NbMoRu6 (P4/mmm), under biaxial strain of +3% in the (001) plane by LAK => computed energy band gap 0.00 eV
PbSi3C2Ge2 (Pmm2) by r2SCAN => density of states within about 0.2 eV of the Fermi energy 0.180 states/eV per atom
SnCdO2 (P4mm), at 1.5 GPa by LDA => electron band mass 0.34 m_e
Al3P2As (P3m1), +0.75% [0001] uniaxial strain by GFN1-xTB (tight binding) => softest optical mode frequency at q = 0 (negative if unstable) 60.76 cm-1